Simulation summary

- Al3CuLa (space group I4mm), structure optimized with r2SCAN: r2SCAN G/A (ballistic) across (001) 0.328 ×10¹⁵ S/m², G/A (ballistic) across (100) 0.398 ×10¹⁵ S/m², G/A (ballistic) across (110) 0.368 ×10¹⁵ S/m², G/A (ballistic) across (101) 0.398 ×10¹⁵ S/m², G/A (ballistic) across (111) 0.371 ×10¹⁵ S/m²
- rock-salt SnAs (space group Fm-3m), structure optimized with r2SCAN: LAK G/A (ballistic) across (001) 0.678 ×10¹⁵ S/m², G/A (ballistic) across (110) 0.781 ×10¹⁵ S/m², G/A (ballistic) across (111) 0.828 ×10¹⁵ S/m²
- SnNi3 (space group P63/mmc), structure optimized with r2SCAN: r2SCAN + SOC G/A (ballistic) across (0001) 0.805 ×10¹⁵ S/m², G/A (ballistic) across (10-10) 0.432 ×10¹⁵ S/m², G/A (ballistic) across (11-20) 0.451 ×10¹⁵ S/m², G/A (ballistic) across (10-11) 0.660 ×10¹⁵ S/m²
- Pt5La (space group P6/mmm), structure optimized with r2SCAN: HSE06 G/A (ballistic) across (0001) 0.860 ×10¹⁵ S/m², G/A (ballistic) across (10-10) 0.539 ×10¹⁵ S/m², G/A (ballistic) across (11-20) 0.543 ×10¹⁵ S/m², G/A (ballistic) across (10-11) 0.778 ×10¹⁵ S/m²
- AuNaGe (space group Imm2), r2SCAN-optimized geometry with lattice parameters a < b < c: r2SCAN + SOC G/A (ballistic) across (001) 0.383 ×10¹⁵ S/m², G/A (ballistic) across (100) 0.511 ×10¹⁵ S/m², G/A (ballistic) across (010) 0.268 ×10¹⁵ S/m², G/A (ballistic) across (110) 0.452 ×10¹⁵ S/m², G/A (ballistic) across (101) 0.488 ×10¹⁵ S/m², G/A (ballistic) across (011) 0.334 ×10¹⁵ S/m²
- antiperovskite TlSc3C, structure optimized with r2SCAN: LAK (remark: its Fermi surface is small, so slight doping could change this greatly) G/A (ballistic) across (001) 0.0263 ×10¹⁵ S/m², G/A (ballistic) across (110) 0.0236 ×10¹⁵ S/m², G/A (ballistic) across (111) 0.0243 ×10¹⁵ S/m²
- InAuCa (space group Pnma), r²SCAN meta-GGA geometry, axes labelled c, a, b from longest to shortest: PBEsol G/A (ballistic) across (111) 0.390 ×10¹⁵ S/m²
- anti-CdI2-type Ta2C, structure optimized with r2SCAN: PBEsol G/A (ballistic) across (0001) 0.347 ×10¹⁵ S/m², G/A (ballistic) across (10-10) 0.314 ×10¹⁵ S/m², G/A (ballistic) across (11-20) 0.311 ×10¹⁵ S/m², G/A (ballistic) across (10-11) 0.330 ×10¹⁵ S/m²
- CaCu5-type Cu5La, structure optimized with r2SCAN: PBEsol G/A (ballistic) across (0001) 0.904 ×10¹⁵ S/m², G/A (ballistic) across (10-10) 0.591 ×10¹⁵ S/m², G/A (ballistic) across (11-20) 0.601 ×10¹⁵ S/m², G/A (ballistic) across (10-11) 0.836 ×10¹⁵ S/m²
- TiNiGe (space group Pnma), r2SCAN structure, axes b < a < c: HSE06 (remark: its Fermi surface is small, so slight doping could change this greatly) G/A (ballistic) across (111) 0.0555 ×10¹⁵ S/m²
- SnTi2C MAX phase (space group P63/mmc), structure optimized with r2SCAN: PBEsol G/A (ballistic) across (0001) 0.326 ×10¹⁵ S/m², G/A (ballistic) across (10-10) 0.627 ×10¹⁵ S/m², G/A (ballistic) across (11-20) 0.628 ×10¹⁵ S/m², G/A (ballistic) across (10-11) 0.630 ×10¹⁵ S/m²
- In2Hg2Sr (space group I4/mmm), structure optimized with r2SCAN: LAK G/A (ballistic) across (001) 0.394 ×10¹⁵ S/m², G/A (ballistic) across (100) 0.528 ×10¹⁵ S/m², G/A (ballistic) across (110) 0.515 ×10¹⁵ S/m², G/A (ballistic) across (101) 0.531 ×10¹⁵ S/m², G/A (ballistic) across (111) 0.515 ×10¹⁵ S/m²
- Hg4Ni (space group Im-3m), structure optimized with r2SCAN: r2SCAN + SOC G/A (ballistic) across (001) 0.265 ×10¹⁵ S/m², G/A (ballistic) across (110) 0.280 ×10¹⁵ S/m², G/A (ballistic) across (111) 0.296 ×10¹⁵ S/m²
- TlSr (space group Pm-3m), structure optimized with r2SCAN: LAK G/A (ballistic) across (001) 0.455 ×10¹⁵ S/m², G/A (ballistic) across (110) 0.558 ×10¹⁵ S/m², G/A (ballistic) across (111) 0.610 ×10¹⁵ S/m²
- Ni2GeP (space group Pbcm), structure relaxed with r2SCAN, axes chosen so that a > b > c: PBEsol G/A (ballistic) across (111) 0.735 ×10¹⁵ S/m²
- RhNb (space group P2/m): RPBE (remark: not checked against measurements; the lattice has imaginary phonons at 295 K in one or more functionals) G/A (ballistic) across (111) 1.01 ×10¹⁵ S/m², mean ballistic G/A, averaged over all planes 0.951 ×10¹⁵ S/m²
- OsW2B2 (space group Pnnm), r2SCAN cell and atomic positions, with b > a > c: r2SCAN + SOC G/A (ballistic) across (111) 0.537 ×10¹⁵ S/m²
- GaRhZr (space group P-62m), structure optimized with r2SCAN: r2SCAN G/A (ballistic) across (0001) 0.564 ×10¹⁵ S/m², G/A (ballistic) across (10-10) 0.309 ×10¹⁵ S/m², G/A (ballistic) across (11-20) 0.311 ×10¹⁵ S/m², G/A (ballistic) across (10-11) 0.527 ×10¹⁵ S/m²
- LaMg2Pd (space group Cmcm), r2SCAN structure, axes a < c < b: PBEsol G/A (ballistic) across (001) 0.355 ×10¹⁵ S/m², G/A (ballistic) across (100) 0.467 ×10¹⁵ S/m², G/A (ballistic) across (010) 0.238 ×10¹⁵ S/m², G/A (ballistic) across (110) 0.442 ×10¹⁵ S/m², G/A (ballistic) across (101) 0.449 ×10¹⁵ S/m², G/A (ballistic) across (011) 0.325 ×10¹⁵ S/m²
- Ga4YLi (space group P-6m2), structure optimized with r2SCAN: LAK G/A (ballistic) across (0001) 0.0637 ×10¹⁵ S/m², G/A (ballistic) across (10-10) 0.0778 ×10¹⁵ S/m², G/A (ballistic) across (11-20) 0.0784 ×10¹⁵ S/m², G/A (ballistic) across (10-11) 0.0766 ×10¹⁵ S/m²
- GaAuMg (space group P-62m), structure optimized with r2SCAN: r2SCAN G/A (ballistic) across (0001) 0.540 ×10¹⁵ S/m², G/A (ballistic) across (10-10) 0.475 ×10¹⁵ S/m², G/A (ballistic) across (11-20) 0.476 ×10¹⁵ S/m², G/A (ballistic) across (10-11) 0.565 ×10¹⁵ S/m²
- Ni13Lu4C4 (space group Cmmm), r2SCAN cell and atomic positions, with b > a > c: r2SCAN + SOC G/A (ballistic) across (111) 0.274 ×10¹⁵ S/m²
- SnNiLu (space group Pnma), r²SCAN meta-GGA geometry, axes labelled c, a, b from longest to shortest: LAK G/A (ballistic) across (111) 0.481 ×10¹⁵ S/m²
- PtNbGe (space group Pnma), r²SCAN meta-GGA geometry, axes labelled c, a, b from longest to shortest: LAK G/A (ballistic) across (111) 0.355 ×10¹⁵ S/m²
- NiAs-type NbS, structure optimized with r2SCAN: LAK (remark: the lattice has imaginary phonons at 295 K in one or more functionals) G/A (ballistic) across (0001) 0.898 ×10¹⁵ S/m², G/A (ballistic) across (10-10) 0.990 ×10¹⁵ S/m², G/A (ballistic) across (11-20) 0.991 ×10¹⁵ S/m², G/A (ballistic) across (10-11) 0.981 ×10¹⁵ S/m²
- WTe2 (space group Pmn21), r2SCAN-optimized geometry with lattice parameters a < b < c: r2SCAN (remark: without dispersion, so weakly bound layers or chains may lie too far apart; its Fermi surface is small, so slight doping could change this greatly) G/A (ballistic) across (001) 0.0148 ×10¹⁵ S/m², G/A (ballistic) across (100) 0.0389 ×10¹⁵ S/m², G/A (ballistic) across (010) 0.0439 ×10¹⁵ S/m², G/A (ballistic) across (110) 0.0398 ×10¹⁵ S/m², G/A (ballistic) across (101) 0.0381 ×10¹⁵ S/m², G/A (ballistic) across (011) 0.0410 ×10¹⁵ S/m²
- rock-salt BiY (space group Fm-3m), structure optimized with r2SCAN: LAK (remark: without dispersion, so weakly bound layers or chains may lie too far apart) G/A (ballistic) across (001) 0.108 ×10¹⁵ S/m², G/A (ballistic) across (110) 0.110 ×10¹⁵ S/m², G/A (ballistic) across (111) 0.113 ×10¹⁵ S/m²
- ReBe2 (space group P63/mmc): TASK (remark: not checked against measurements) G/A (ballistic) across (0001) 0.877 ×10¹⁵ S/m², G/A (ballistic) across (10-10) 0.709 ×10¹⁵ S/m², G/A (ballistic) across (11-20) 0.709 ×10¹⁵ S/m², G/A (ballistic) across (10-11) 0.767 ×10¹⁵ S/m², mean ballistic G/A, averaged over all planes 0.787 ×10¹⁵ S/m²
- Bi2CoHf6 (space group P-62m), structure optimized with r2SCAN: HSE06 G/A (ballistic) across (0001) 0.723 ×10¹⁵ S/m², G/A (ballistic) across (10-10) 0.161 ×10¹⁵ S/m², G/A (ballistic) across (11-20) 0.160 ×10¹⁵ S/m², G/A (ballistic) across (10-11) 0.643 ×10¹⁵ S/m²
- NiMgGe (space group Pnma), r²SCAN meta-GGA geometry, axes labelled c, a, b from longest to shortest: r2SCAN G/A (ballistic) across (111) 0.590 ×10¹⁵ S/m²
- OsTiSi (space group Ima2), r2SCAN cell and atomic positions, with b > a > c: LAK G/A (ballistic) across (111) 0.208 ×10¹⁵ S/m²
- Zr5Rh2In4 (space group Pbam), r2SCAN structure, axes c < a < b: HSE06 G/A (ballistic) across (001) 0.361 ×10¹⁵ S/m², G/A (ballistic) across (100) 0.109 ×10¹⁵ S/m², G/A (ballistic) across (010) 0.0696 ×10¹⁵ S/m², G/A (ballistic) across (110) 0.104 ×10¹⁵ S/m², G/A (ballistic) across (101) 0.333 ×10¹⁵ S/m², G/A (ballistic) across (011) 0.355 ×10¹⁵ S/m²